Simulation summary

r2SCAN+rVV10 gives single-layer SnS2 in contact with Cu3Au (111) (remark: the sheet didn't stay whole) a W_ad (unrelaxed) of 1.474 J/m², a height of the monolayer above the substrate surface of 2.062 Å, a contact work function of 4.783 eV and a sheet-induced vacuum level shift of 0.353 eV.
HSE06 predicts that indium monoarsenide (InAs) [F-43m] (remark: a coarse k-mesh leaves it low) has a dielectric constant ε(∞) of 10.7. Experimentally, it has an electronic permittivity of 12.25 (cubic).
r2SCAN+rVV10 with HSE06 band edges gives TaIr3 (100) [Pm-3m]/Cu3TaS4 (100) [P-43m] (remark: this method failed a lab check: a barrier's change between two metals on one substrate) an n-type Schottky barrier height of 1.20 eV and a p-type Schottky barrier height of 1.65 eV.
HSE06 + spin-orbit coupling gives the junction between MgSe and ZnS1−xTex (x = 0.75) grown on InP(001) a conduction band step from MgSe to ZnS0.25Te0.75 of -0.052 eV, a valence band step from ZnS0.25Te0.75 to MgSe of -1.651 eV, a theoretical E_g(MgSe) of 3.524 eV and a theoretical E_g(ZnS0.25Te0.75) of 1.821 eV.
r2SCAN+rVV10 predicts that the Li (110)/AlF3 (11−20) interface (remark: this method failed its lab check) has a work of separation of 0.90 J/m², an interfacial work of adhesion (bounded above by 2γ of the metal) of 0.90 J/m² and a contact angle of 50 deg.
r2SCAN with HSE06 band edges predicts that a ZrSi2/F-terminated diamond (100) stack (remark: this method failed its lab check) has an n-type Schottky barrier height of 0.45 eV and a p-type Schottky barrier height of 4.85 eV.
r2SCAN+rVV10 with HSE06 band edges predicts that Ni2In3 (10-10) [P-3m1]/BaAu2O4 (110) [I4_1/a] (remark: this method failed a lab check: a barrier's change between two metals on one substrate) has an n-type Schottky barrier height of 0.76 eV and a p-type Schottky barrier height of 2.24 eV.
r2SCAN+rVV10 gives R-3m Sr2NBr(10-14) on P63/mmc AgAlO2(10-10) a work of separation of 0.89 J/m², a closest atomic contact across the interface of 2.18 Å and an interface dipole of -0.61 eV.
r2SCAN predicts that a ScSi/BAs (110) stack has an interface energy of 0.31 J/m².
r2SCAN+rVV10 with HSE06 band edges predicts that P-4m2 AlInAs2(112) [zincblende (110)] on Fd-3m MgAl2O4(110) has a valence band step from MgAl2O4 to AlInAs2 of 3.86 eV and a conduction band step from MgAl2O4 to AlInAs2 of -2.01 eV.
r2SCAN predicts that YSb on InAlAs2(110) has an interface energy of -0.36 J/m².
r2SCAN+rVV10 with HSE06 band edges gives Im-3m Mo(100) on C2/c LuNbO4(110) (remark: this method failed a lab check: a barrier's change between two metals on one substrate) an n-type Schottky barrier height of 1.23 eV and a p-type Schottky barrier height of 3.98 eV.